* 2-atom Rh nucleus on low-cristobalite SiO2(101) covered with 4.9 Si-CH3 moieties per nm², adsorbed without reacting with the surface: rev-vdW-DF2 (remark: the same calculation in r2SCAN+rVV10 missed its lab check; rests on an intact structure that is metastable against reacting with the surface) energy of the heaped or upright form less the flat-lying form 0.34 eV
* adsorbate-free Ru(0001), adsorbed product of the step InMe3 → InMe2* + Me*, surface concentration Γ = 0.99 nm⁻²: r²SCAN on r²SCAN+rVV10 geometries (remark: the product may have lower forms) work function (WF) of the surface with the adsorbed species 4.55 eV
* Si0.5Ge0.5(100)(2×1) with two Cl per dimer (one on each atom), etch step (*Ge)2(*GeCl)SiCl + HCl(g) → (*Ge)(*GeCl)SiCl2 + *GeH (HCl breaking the Si-Ge back bond), at the silicon atom that originally has one 2.04 Å Si-Cl bond and 2.38, 2.39 and 2.46 Å Si-Ge bonds, losing the 2.38 Å bond, 1.22 nm² per cell: transition-state theory on r²SCAN+rVV10 (remark: this method missed its lab check on barriers; one random arrangement of the alloy) log base 10 of the number of barrier crossings per second per open site from the gas at 25 °C and 1 Torr -22.1, log base 10 of the number of barrier crossings per second per open site from the gas at 250 °C and 1 Torr -11.4, log base 10 of the number of barrier crossings per second per open site from the gas at 600 °C and 1 Torr -5.6, base-10 logarithm of the first-order rate constant in s⁻¹ for reaction of the adsorbed reactant at 25 °C -15.9, base-10 logarithm of the first-order rate constant in s⁻¹ for reaction of the adsorbed reactant at 250 °C -4.4
* clean m-ZrO2(-111), etch step *Zr + *OH + HF(g) → *Zr-F + H2O(g) (HF turning OH into H2O; once the site has reacted with 1 HF), simulation cell with a 1.33 nm² cross-section parallel to the surface: RPBE//r²SCAN+rVV10 (remark: not checked against measurements) overall reaction energy, separated reactants to separated products -0.40 eV, reaction energy before product desorption, relative to the separated reactants -0.64 eV, desorption energy of the gaseous reaction product 0.24 eV
* Si DB with three Si nearest neighbours near the interface of Si(001)/SiO2/Hf0.5Zr0.5O2, 0.6 Å into the silicon from its upper (001) interface with SiO2 (interface 1): HSE (remark: one site in one model; this method failed its lab check) effective U for charge state 0 0.82 eV
* SiCl3F* on Ni/Si-terminated NiSi(111): rev-vdW-DF2 (remark: this method missed its lab check on binding energies) ΔG_ads (harmonic approximation, 200 °C, 10 Pa) 0.82 eV, ΔG_ads (harmonic approximation, 300 °C, 10 Pa) 1.05 eV, ΔG_ads (harmonic approximation, 400 °C, 10 Pa) 1.29 eV
* single Mn atom on free-standing ML h-BN with an N-rich 5-7 tilt grain boundary (N-N bonds, misorientation 21.8°), at the saddle point for penetration through the sheet: r²SCAN+rVV10 out-of-plane position relative to the sheet center plane 2.04 Å, Mn Bader charge 0.46 e, local magnetic moment on the Mn atom from Hirshfeld partitioning 5.17 μ_B, total spin moment M_tot 5 μ_B, shortest Mn–N distance d_min 2.03 Å, E_def of the sheet 1.16 eV
* pair of neutral Mo and Tc atoms in vacuum, pair energy minus the sum of the isolated-atom energies, lowest state found: scalar-relativistic r²SCAN (remark: not checked against measurements; r2SCAN's free Tc atom has a configuration that isn't the lowest in CCSD(T)) interatomic potential at 1 Å 177.3 eV, interatomic potential at 1.1 Å 103.9 eV, interatomic potential at 1.2 Å 60.30 eV, interatomic potential at 1.3 Å 33.80 eV, interatomic potential at 1.4 Å 17.63 eV, interatomic potential at 1.5 Å 7.933 eV
* gaseous PH(OMe), name: hydrido(methoxo)phosphorus: binary-encounter-Bethe (BEB) theory on Hartree-Fock orbitals with an ωB97M-V threshold (remark: not checked against measurements) k_ion (Maxwellian electrons, k_BT = 2 eV) 3.4e-16 m³/s, k_ion (Maxwellian electrons, k_BT = 3 eV) 2.1e-15 m³/s, k_ion (Maxwellian electrons, k_BT = 5 eV) 1.2e-14 m³/s, k_ion (Maxwellian electrons, k_BT = 10 eV) 5.7e-14 m³/s
* wurtzite GaN, As(Ga), charge state +2, free-carrier scattering neglected, defect concentration 1 × 10²⁰ cm⁻³, directionally averaged: HSE06 (partly with r²SCAN force constants) + T-matrix and Boltzmann transport (remark: the same calculation in r2SCAN missed its lab check on dopants that give free carriers; the defect's scattering is probably a little low) loss of lattice thermal conductivity (LTC) at 300 K 26 %, extra thermal resistivity at T = 300 K 1.4 m K/kW
* MgO(100) slab with 0.7 HF per nm² adsorbed on its originally bare surface, simulation cell with a 1.41 nm² cross-section parallel to the surface: r²SCAN+rVV10 valence band edge of the top half of the slab, referenced to the vacuum level -5.99 eV, conduction band edge of the slab's upper half on the absolute (vacuum) scale -1.33 eV
* a-In–Ga–Zn–O with cation ratio In:Ga:Zn = 1:3:6, O atom (bonded to 2 In, 1 Ga and 1 Zn; 3.34 Å from the defect) at an O vacancy (charge +2; the missing O was bonded to 1 In, 1 Ga and 1 Zn; nearest metals Ga at 2.3 Å, Zn at 2.4 Å, In at 2.5 Å, Ga at 2.7 Å and Zn at 3.2 Å): r²SCAN (remark: not checked against measurements; a learned potential made the glass; without the cell's charged background, about 0.2 eV higher per unit of positive charge; with the core hole its sign may differ) initial-state oxygen 1s core-electron binding energy minus its mean value in the film without defects 0.02 eV, initial-state ΔBE(O 1s) vs. the same atom without the defect -0.03 eV
* oxygen vacancy (V_O) close to the interface between amorphous HfO2 and amorphous InGaZnO4, 0.1 Å into the amorphous InGaZnO4 from interface 2, total charge +2, reaction: H in the O vacancy + H on a nearby anion → the vacancy + H2: HISS (remark: one path at one site in one model; the reactants have a lower arrangement; not checked against measurements) forward reaction barrier 0.78 eV, E_FS − E_IS 0.63 eV
* amorphous Si42C10O64 cell representing H-free SiOC with 9 at.% C, reaction Si-O + HF → Si-F + H-O of one molecule with one Si-O bond, attack on Si bonded to 4 O, cleaving one typical 1.63 Å bond to O that bridges 2 Si at 134°: rev-vdW-DF2 on r²SCAN+rVV10 geometries (remark: barely checked against measurements; the glass is a bond-switching model; probably about 0.2 eV too low, to judge by coupled cluster on molecules; the attacked bond doesn't fully break) TS energy (relative to the isolated molecule and bare glass) 0.77 eV, activation barrier ΔE‡ referenced to the molecule's most stable precursor state at the bond 1.05 eV
* single W_ad on TiN(111) + 1 ML O (adlayer at the next N lattice positions), adsorbed without reacting with the surface: RPBE (remark: the same calculation in r2SCAN+rVV10 missed its lab check; an idealized termination) adatom binding energy E_b, free-atom reference (positive = bound) 3.53 eV
* oxygen interstitial (O_i) in a-In-Ga-Zn-O with In:Ga:Zn = 4:1:1, at a site where it rests at charge 0 as a peroxide ion, with O bonded to In at 2.21 Å, In at 2.24 Å, and O bonded to In at 2.16 Å, In at 2.19 Å, In at 2.36 Å, Fermi level at the conduction band minimum, against ½O2: HSE (remark: a learned potential made the glass; not checked against measurements, and a related check on crystals missed; a single hole may be bound too weakly; one site in one model; includes a lasting rearrangement of the glass) E_form, charge state -1 0.57 eV
* tetragonal Mo2B, r2SCAN lattice parameters and atomic positions: r²SCAN + spin-orbit coupling (remark: the lattice has imaginary phonons at 295 K in one or more functionals) Sharvin conductance per unit area through the (001) plane 1.02 ×10¹⁵ S/m², Sharvin conductance per unit area through the (100) plane 0.835 ×10¹⁵ S/m², Sharvin conductance per unit area through the (110) plane 0.880 ×10¹⁵ S/m², Sharvin conductance per unit area through the (101) plane 0.966 ×10¹⁵ S/m², Sharvin conductance per unit area through the (111) plane 0.960 ×10¹⁵ S/m²
* wurtzite ZnO (P63mc), Cu on Zn's site next to a vacancy of Zn, charge -1, spin 1, about Cs symmetry, nucleus: O with 1 Cu at 1.93 Å and 3 Zn at 1.96 to 2.00 Å, 1.93 Å from the atom with the most spin: HSE p-projected spin magnetization within the atom's PAW sphere 0.075 electrons
* sapphire (Al2O3), Al(i), charge -2, spin 1/2, about C3 symmetry, nucleus: O with 4 Al at 1.82 to 2.00 Å, 3.67 Å from the atom with the most spin, mean of 3 alike: HSE (remark: the state is in doubt) ¹⁷O HFC principal value A_ii (lowest in magnitude) -1.34 MHz, principal component of A(¹⁷O) with the second-largest magnitude -1.45 MHz, largest-magnitude principal value of the ¹⁷O hyperfine tensor -2.25 MHz, core correction A_1c to the ¹⁷O Fermi-contact hyperfine coupling 0.14 MHz
* substitutional defect Bi_Sn in an unsupported 1T-SnS2 sheet one monolayer thick: HSE (remark: such values missed their lab check) trap level E_t − E_v (1+/0) 0.59 eV, trap depth E_c − E_t (1+/0) 1.93 eV, ε(+1/0) − E_vac -6.85 eV, trap level E_t − E_v (0/1-) 1.34 eV, trap depth E_c − E_t (0/1-) 1.18 eV, ε(0/-1) − E_vac -6.10 eV
* adsorbate-free Mo(110), C atom (in C6H16NSi; bonded to H, N and 2 C; one of 2 alike) of reacted SiH3(NiPr2) (split into C6H16NSi (on Mo) and H (on Mo)), surface concentration Γ = 0.89 nm⁻²: PBEsol ΔSCF on r²SCAN+rVV10 geometries (remark: its lab check passed, but had no case like this; other products may be lower; the hole is probably overscreened in this small cell; a charge-transfer final state, so the main line may lie higher) C 1s binding energy (referenced to the Fermi level, calibrated to one measured line) 286.04 eV
* second activated complex formed when an aqueous NH2O⁻ ion cleaves the silicon–oxygen bond of the SiO2 model compound SiF3-OSi(OH)3, 3 further explicit waters, etchant at 1 mol/L, associative path; at this point: Si-O forms: B3LYP-D4/C-PCM silicon–oxygen separation along the bond to the leaving group 1.658 Å, abs(ν_imag) 68 1/cm, d(Si–O) of the forming bond 2.959 Å, angle of the bond being formed to the leaving-group bond 174 degrees
* wurtzite ZnO with Be on 25% of the cation sites, (0001) film at +2% biaxial strain, one quasi-random Zn36Be12O48 cell: r²SCAN+rVV10 average volume per cation 20.98 Å3, ratio of lattice constants c/a 1.550, average internal cell parameter u, in units of c 0.3889, mean of the two in-plane normal stresses (positive in tension) 5.1 GPa
* diamond cubic Si, (Ga(Si) + C(i)) complex, M_tot = 1 μ_B at q = 0, M_tot = 0 μ_B at q = -1, metastable state at q = 0: HISS + one-dimensional multiphonon theory with HSE06 coupling (remark: other routes probably dominate; such values missed their lab check badly, and real capture can be far faster) direct nonradiative multiphonon electron capture cross section at T = 300 K, initial charge state 0 6.5e-18 cm²